Calculated properties

* F-terminated bixbyite In2O3(111) (3.4 F nm⁻²), ligand transfer F* + Sn(acac)2 → acac* + SnF(acac), which hands acac to a top In atom (originally bonded to 3 O and 3 F), surface unit cell of 1.78 nm²: r²SCAN+rVV10 (remark: this method missed its lab check on barriers; a higher saddle may lie on the way; a lower path may exist; the barrier may be largely the molecule's release from another site; the reagent may bind far more strongly at the surface's O) activation barrier (from the adsorbed state) 0.91 eV
* clean (110) surface of Ta, reaction MoCl4* → MoCl3* + Cl* (further dissociation; following MoCl5 → MoCl4* + Cl*; the grafted Mo is bonded to four Ta of the surface), surface cell area 1.23 nm²: RPBE//r²SCAN+rVV10 (remark: not checked against measurements; a lower path may exist; the starting surface has a lower form) activation barrier 0.09 eV
* LaF3(0001), ligand transfer F* + BCl3 → Cl* + BFCl2, which hands Cl to a top La atom (originally bonded to 9 F; already with 2 Cl in place of as many F), 1.33 nm² cell: RPBE//r²SCAN+rVV10 (remark: r2SCAN+rVV10 missed its lab check on barriers; other bonds change too; the saddle may be that of another motion) activation barrier (from the adsorbed state) 0.17 eV, transition-state energy (relative to the separated reactants) 0.14 eV, reverse barrier (from the adsorbed products) 0.40 eV
* β-Si3N4(0001) with 6.0 OH and 6.0 NH per nm², etch step (*N)2(*NH)SiF + HF(g) → (*N)(*NH)SiF2 + *NH (HF breaking the Si-N back bond (to *N), with a neighbouring group of the surface as the proton's relay), 1.50 nm² cell: rev-vdW-DF2//r²SCAN+rVV10 (remark: r2SCAN+rVV10 missed its lab check on barriers; a higher saddle may lie on the way; a lower path may exist; the surface is metastable, as it has a lower form) activation barrier (from the adsorbed state) 2.23 eV, transition-state energy (relative to the separated reactants) 1.65 eV, reverse barrier 1.32 eV
* otherwise chlorine-covered germanium (001)-(2×1) surface, reaction I* + H* → HI(g) (recombinative desorption) at the two atoms of one dimer (Ge-I and Sn-H), surface cell area 2.56 nm²: HSE06-D3(BJ)//r²SCAN+rVV10 with a ωB97M-V cluster correction (remark: r2SCAN+rVV10 missed its lab check on barriers) activation barrier 1.50 eV, reverse barrier (from the adsorbed products) 0.41 eV, overall barrier (largest rise from any state to a later one, desorption included) 1.94 eV
* clean (110) GaP, reaction As(CH3)3(g) → As(CH3)2* + CH3* (dissociative adsorption; As(CH3)2 goes to the P atom and CH3 to the Ga atom) at two bonded surface atoms (bare Ga and bare P), 1.25 nm² surface cell: r²SCAN+rVV10 (remark: this method missed its lab check on barriers; a higher saddle may lie on the way) activation barrier (from the adsorbed state) 2.54 eV, transition-state energy (relative to the separated reactants) 1.26 eV, reverse barrier 2.52 eV
* bare Si(001) slab with 2×1 surface periodicity, reaction AlCl3(g) → AlCl2* + Cl* (dissociative adsorption; the two halves go to the two atoms of one dimer) at whichever two nearby dimer atoms give the lowest path (bare Si and bare Si), 2.36 nm² surface cell: HSE06-D3(BJ)//r²SCAN+rVV10 (remark: r2SCAN+rVV10 missed its lab check on barriers; the saddle may be that of another motion) activation barrier (from the adsorbed state) 0.21 eV, transition-state energy (relative to the separated reactants) -2.13 eV, reverse barrier 0.03 eV
* non-crystalline InGaZnO4 bearing 6.9 surface OH groups per nm², reaction OH* + H2S → SH* + H2O (surface group's replacement), 1.16 nm² surface cell: rev-vdW-DF2//r²SCAN+rVV10 (remark: not checked against measurements; a higher saddle may lie on the way; one patch of a glass that a learned potential made; other bonds change too; the saddle covers only a later part of the step) activation barrier (largest rise from a minimum to a saddle) 0.41 eV, transition-state energy (relative to the separated reactants) -0.34 eV, overall barrier (largest rise from any state to a later one, desorption included) 0.96 eV
* hydrogen-terminated GaN(000-1) surface, reaction GeH4(g) + H* → GeH3* + H2(g) (exchange with a surface group; the molecule's Ge atom gives one of its own H atoms to the leaving group, and takes the surface's) at a surface N atom, H-covered to 0.75 monolayer, 1.05 nm² periodic surface cell: HSE06-D3(BJ)//r²SCAN+rVV10 (remark: not checked against measurements; a lower path may exist) activation barrier (from an intermediate) 3.25 eV, transition-state energy (relative to the separated reactants) 2.59 eV, reverse barrier (from the adsorbed products) 2.62 eV
* non-crystalline SiO2 with 4.1 surface OH per nm², reaction O-H* + O-PCl2* → (O)2PCl* + HCl (later ligand exchange; following O-H* + PCl3 → O-PCl2* + HCl; the grafted P is bonded to one O of the surface), surface cell area 1.45 nm²: HSE06-D3(BJ)//r²SCAN+rVV10 (remark: r2SCAN+rVV10 missed its lab check on barriers; one patch of a glass that a learned potential made) activation barrier 1.35 eV, reverse barrier (from the adsorbed products) 1.34 eV
* H-terminated Ge(100)-(2×1) with one H per dimer atom, reaction Ge-H* + AlMe2(OiPr) → Ge-Me* + AlHMe(OiPr) (ligand's swap with surface hydrogen), surface cell area 1.28 nm²: RPBE//r²SCAN+rVV10 (remark: not checked against measurements) activation barrier (from the adsorbed state) 1.28 eV, transition-state energy (relative to the separated reactants) 1.66 eV, reverse barrier (from the adsorbed products) 0.86 eV, overall barrier (largest rise from any state to a later one, desorption included) 1.66 eV
* clean Si(001)-2x1 with its in-plane lattice constant changed by +1.5%, reaction Ga (adatom) + Si (top layer) → Ga (top layer) + Si (adatom) (an adatom's exchange into the top layer), surface cell area 2.44 nm²: RPBE//r²SCAN+rVV10 (remark: not checked against measurements; a bare dimer is flat rather than buckled in some state; its electronic state is in doubt; on this stretched face a flat dimer may be lower) activation barrier (largest rise from a minimum to a saddle) 1.47 eV, reverse barrier (largest rise from a minimum to a saddle) 0.92 eV
* hydrogen-terminated AlN(0001) surface, reaction Ga(C2H5)3(g) + H* → Ga(C2H5)2* + C2H6(g) (exchange with a surface group; the molecule's C atom bonds to the surface group's H atom, and the rest of the molecule stays on the surface) at a surface Al atom, H-covered to 0.75 monolayer, 1.00 nm² periodic surface cell: RPBE//r²SCAN+rVV10 (remark: not checked against measurements; a higher saddle may lie on the way; a lower path may exist; the saddle covers only a later part of the step) activation barrier (from an intermediate) 2.08 eV, transition-state energy (relative to the separated reactants) 0.88 eV
* clean (001) facet of m-HfO2, etch step Cl2(g) → Cl (on 1 Hf and 1 O) + Cl (on 2 Hf), with the surface's Hf-O formed, and Hf-O parted (Cl2 breaking its Cl-Cl bond), surface unit cell of 1.06 nm²: rev-vdW-DF2//r²SCAN+rVV10 (remark: not checked against measurements; a barrierless path may exist; a higher saddle may lie on the way; the saddle covers only a later part of the step; the saddle may be that of another motion; the surface is metastable, as it has a lower form) activation barrier (from the start of the path) 0.14 eV, transition-state energy (relative to the separated reactants) -1.13 eV, overall barrier (largest rise from any state to a later one) 0.14 eV
* diamond(111) surface, 1 ML F (one per top C atom), etch step (*C)3CF + F(g) → (*C)2CF2 + *C• (F• breaking the C-C back bond), surface unit cell of 0.88 nm²: RPBE//r²SCAN+rVV10 (remark: r2SCAN+rVV10 missed its lab check on barriers; semilocal DFT tends to lower or remove radicals' barriers) activation barrier (from the adsorbed state) 5.96 eV, transition-state energy (relative to the separated reactants) 5.94 eV
* GaAs(110) passivated with OH on Ga and H on As, one on each top-layer atom, reaction O-H* + Ti(NMe2)4 → O-Ti(NMe2)3* + HNMe2 (first ligand exchange), surface cell area 1.35 nm²: rev-vdW-DF2//r²SCAN+rVV10 (remark: r2SCAN+rVV10 missed its lab check on barriers) activation barrier (from the adsorbed state) 0.23 eV, transition-state energy (relative to the separated reactants) -0.64 eV, reverse barrier (from the adsorbed products) 0.67 eV
* bare Ir(111), reaction OMe* → O* + CH3* (ligand's decomposition on a metal; following MeOH → OMe* + H), 1.02 nm² cell: rev-vdW-DF2//r²SCAN+rVV10 (remark: not checked against measurements) activation barrier (from the start of the path) 1.36 eV, reverse barrier 1.54 eV
* 4H-SiC(0001) with 1 ML OH (one per top Si), reaction O-H* + TiCl4 → O-TiCl3* + HCl (first ligand exchange), 0.98 nm² surface cell: RPBE//r²SCAN+rVV10 (remark: r2SCAN+rVV10 missed its lab check on barriers; a higher saddle may lie on the way; on the hexagonally stacked one of this polytype's two terraces) activation barrier (from the adsorbed state) 1.86 eV, transition-state energy (relative to the separated reactants) 2.09 eV, reverse barrier (from the adsorbed products) 1.22 eV, overall barrier (largest rise from any state to a later one, desorption included) 2.09 eV
* LaCl3(10-10), ligand transfer Cl* + Hhfac → hfac* + HCl, which hands hfac to a top La atom (originally bonded to 8 Cl), 1.96 nm² cell: ωB97M-V//r²SCAN+rVV10 (remark: r2SCAN+rVV10 missed its lab check on barriers) activation barrier (from the adsorbed state) 0.71 eV, transition-state energy (relative to the separated reactants) -0.37 eV, reverse barrier (from the adsorbed products) 0.09 eV, overall barrier (largest rise from any state to a later one, desorption included) 0.86 eV
* bare monoclinic WO3(001), reaction InMe3 → InMe2* + Me* (dissociative adsorption), 1.08 nm² cell: r²SCAN+rVV10 (remark: this method missed its lab check on barriers; a higher saddle may lie on the way; a lower path may exist; the saddle covers only a later part of the step) activation barrier (from the start of the path) 0.24 eV, transition-state energy (relative to the separated reactants) -0.86 eV, overall barrier (largest rise from any state to a later one) 0.24 eV
* hydroxylated h-La2O3(0001) with 10.0 OH/nm², reaction O-H* + O-Ta(NMe2)4* → (O)2Ta(NMe2)3* + HNMe2 (later ligand exchange; following O-H* + Ta(NMe2)5 → O-Ta(NMe2)4* + HNMe2; the grafted Ta is bonded to one O of the surface), surface cell area 1.20 nm²: HSE06-D3(BJ)//r²SCAN+rVV10 (remark: r2SCAN+rVV10 missed its lab check on barriers) activation barrier 0.33 eV, reverse barrier (from an intermediate) 0.25 eV
* amorphous Al2O3 (bare surface), etch step CF4(g) → CF3 (on 1 Al and 1 O) + F (on 1 Al) (CF4 breaking its C-F bond), 1.11 nm² supercell: rev-vdW-DF2//r²SCAN+rVV10 (remark: not checked against measurements; one patch of a glass that a learned potential made) activation barrier (from the adsorbed state) 1.31 eV, transition-state energy (relative to the separated reactants) 1.09 eV, reverse barrier 3.37 eV, overall barrier (largest rise from any state to a later one) 1.31 eV
* otherwise clean (110)-oriented InAs surface, reaction CH3* + H* → CH4(g) (recombinative desorption) at two top atoms that face each other across a trough (In-CH3 and As-H), surface cell area 1.57 nm²: ωB97M-V//r²SCAN+rVV10 (remark: r2SCAN+rVV10 missed its lab check on barriers) activation barrier 1.26 eV, reverse barrier (from the adsorbed products) 2.26 eV
* Si0.5Ge0.5(100) bearing OH at every dimer Si and H at every dimer Ge, on alternate sides of the dimer row, reaction O-H* + Si2Cl6 → O-Si(SiCl3)Cl2* + HCl (first ligand exchange; SiCl3 = trichlorosilyl), surface cell area 1.22 nm²: rev-vdW-DF2//r²SCAN+rVV10 (remark: r2SCAN+rVV10 missed its lab check on barriers; one random arrangement of the alloy) activation barrier (from the adsorbed state) 0.56 eV, transition-state energy (relative to the separated reactants) 0.06 eV, reverse barrier (from the adsorbed products) 0.86 eV, overall barrier (largest rise from any state to a later one, desorption included) 0.56 eV